{"compound": "the aqueous cleavage of the Si-Si bond of SiH-Si at a corner of a ten-atom cage cut from silicon and capped with H, as on a (111) face (a cluster model of silicon) by F⁻", "system": "3 further explicit waters, etchant at 1 mol/L, associative path", "method": "PBE0-D3(BJ)/SMD//B3LYP-D4", "remark": "this method missed its lab check", "relative Gibbs energy of the post-reaction complex (25 °C, separated reactants as zero) [kJ/mol]": 26.9}
{"compound": "Ga–Sb bond cleavage in Ga(OH)2(H2O)-SbH2 (a cluster model of GaSb) by H3PO4 in aqueous solution", "system": "3 additional explicit water molecules, 1 M etchant, pathway in which the metal first binds the incoming group", "method": "PBE0-D3(BJ)/SMD//B3LYP-D4", "remark": "this method missed its lab check; includes the metal's uptake of water; the metal may hold too few waters", "relative Gibbs energy of the post-reaction complex (25 °C, separated reactants as zero) [kJ/mol]": -15.0}
{"compound": "aqueous AlF2(H2O)-OAl(OH)2(H2O) + HF2⁻ reaction (Al–O cleavage, Al2O3 cluster model)", "system": "3 additional explicit water molecules, 1 M etchant, pathway in which the metal first binds the incoming group", "method": "ωB97M-V/C-PCM//B3LYP-D4", "remark": "this method missed its lab check; includes the metal's uptake of water; the metal may hold too few waters; forms with a further bridge, which can be much lower, were left out", "relative Gibbs energy of the post-reaction complex (25 °C, separated reactants as zero) [kJ/mol]": -63.6}
{"compound": "Si-Si scission by OH⁻(aq) (Si model cluster: Si(SiH3)2(OH)-SiH3)", "system": "1 further explicit water, etchant at 1 mol/L, associative path", "method": "r2SCAN-D4/SMD//B3LYP-D4", "remark": "this method missed its lab check; with so few waters the separated reactants lie too high, so the etchant seems too reactive", "relative Gibbs energy of the post-reaction complex (25 °C, separated reactants as zero) [kJ/mol]": -104.1}
{"compound": "oxidative attack of H2O2 on the In–As bond of the In(OH)2(H2O)–AsH2 cluster model of InAs in water", "system": "extra explicit H2O: 3, etchant: 1 mol/L, reaction type: multistep oxidation", "method": "PBE0-D3(BJ)/SMD//B3LYP-D4", "remark": "this method missed its lab check; includes the metal's uptake of water; the metal may hold too few waters", "relative Gibbs energy of the post-reaction complex (25 °C, separated reactants as zero) [kJ/mol]": -266.5}
{"compound": "the aqueous cleavage of the Si-N bond of Si(NH2)3-NH2 (a cluster model of silicon nitride) by F⁻", "system": "3 further explicit waters, etchant at 1 mol/L, associative path", "method": "ωB97M-V/C-PCM//B3LYP-D4", "remark": "this method missed its lab check", "relative Gibbs energy of the post-reaction complex (25 °C, separated reactants as zero) [kJ/mol]": 9.4}
{"compound": "acid attack by aqueous H3O⁺ on Si(OH)F2-OH that hydrolyzes its Si-O bond", "system": "3 extra explicit H2O, [etchant] = 1 M, associative pathway", "method": "ωB97M-V/SMD//B3LYP-D4", "remark": "this method missed its lab check; probably too high, as the hydronium must stay beside the bond", "relative Gibbs energy of the post-reaction complex (25 °C, separated reactants as zero) [kJ/mol]": 30.4}
{"compound": "the aqueous cleavage of the Ge-Ge bond of Ge(GeH3)(OH)2-GeH3 (a cluster model of germanium) by F⁻ with NH4⁺", "system": "3 further explicit waters, etchant at 1 mol/L, its parts already together, associative path", "method": "ωB97M-V/C-PCM//B3LYP-D4", "remark": "this method missed its lab check", "relative Gibbs energy of the post-reaction complex (25 °C, separated reactants as zero) [kJ/mol]": 29.9}
{"compound": "aqueous cleavage of the Si-N bond of Si(OH)3-NHSiH3 (a cluster model of silicon nitride) by water (helped by NH4⁺)", "system": "3 extra explicit H2O, [etchant] = 1 M, associative pathway", "method": "LC-ωPBE-D3(BJ)/SMD//B3LYP-D4", "remark": "this method missed its lab check", "relative Gibbs energy of the post-reaction complex (25 °C, separated reactants as zero) [kJ/mol]": -3.8}
{"compound": "aqueous cleavage of the Si-F bond of Si(OSiH3)2(OH)-F (a cluster model of fluorinated SiO2) by water", "system": "neat H₂O, associative path, 3 added explicit H₂O", "method": "ωB97M-V/C-PCM//B3LYP-D4", "remark": "this method missed its lab check", "relative Gibbs energy of the post-reaction complex (25 °C, separated reactants as zero) [kJ/mol]": 36.2}
{"compound": "the aqueous cleavage of the Si-O bond of SiF3-OSiH3 (a cluster model of SiO2) by H3PO4", "system": "3 further explicit waters, etchant at 1 mol/L, associative path", "method": "ωB97M-V/SMD//B3LYP-D4", "remark": "this method missed its lab check", "relative Gibbs energy of the post-reaction complex (25 °C, separated reactants as zero) [kJ/mol]": 28.7}
{"compound": "aqueous Si–N cleavage in a silicon nitride cluster model (ring Si(NH2)2NH(SiH2NH), site Si(NH2)2-NH, etchant HF)", "system": "3 extra explicit H2O, [etchant] = 1 M, associative pathway", "method": "PBE0-D3(BJ)/SMD//B3LYP-D4", "remark": "this method missed its lab check", "relative Gibbs energy of the post-reaction complex (25 °C, separated reactants as zero) [kJ/mol]": -138.6}
{"compound": "the aqueous cleavage of the Si-Ge bond of SiH(OH)2-GeH3 (a cluster model of SiGe) by HF2⁻", "system": "3 further explicit waters, etchant at 1 mol/L, associative path", "method": "PBE0-D3(BJ)/SMD//B3LYP-D4", "remark": "this method missed its lab check", "relative Gibbs energy of the post-reaction complex (25 °C, separated reactants as zero) [kJ/mol]": -79.6}
{"compound": "the aqueous cleavage of the Ge-H bond of Ge(OH)3-H by OH⁻", "system": "3 further explicit waters, etchant at 1 mol/L, associative path", "method": "r2SCAN-D4/SMD//B3LYP-D4", "remark": "this method missed its lab check", "relative Gibbs energy of the post-reaction complex (25 °C, separated reactants as zero) [kJ/mol]": -23.6}
{"compound": "Al–O scission reaction between HF and a water-solvated aluminum silicate cluster (Al(OH)2(H2O)-OSi(OH)3)", "system": "3 additional explicit water molecules, 1 M etchant, pathway in which the metal first binds the incoming group", "method": "LC-ωPBE-D3(BJ)/SMD//B3LYP-D4", "remark": "this method missed its lab check; includes the metal's uptake of water; the metal may hold too few waters; forms with a further bridge, which can be much lower, were left out", "relative Gibbs energy of the post-reaction complex (25 °C, separated reactants as zero) [kJ/mol]": -23.4}
{"compound": "Si–N bond cleavage in Si(NH2)3-NHSi(CH3)3 (a cluster model of SiCN) by HF together with H3O⁺ in aqueous solution", "system": "associative reaction path, 1 M etchant as a preformed complex, 3 added explicit waters", "method": "ωB97M-V/SMD//B3LYP-D4", "remark": "this method missed its lab check", "relative Gibbs energy of the post-reaction complex (25 °C, separated reactants as zero) [kJ/mol]": -198.9}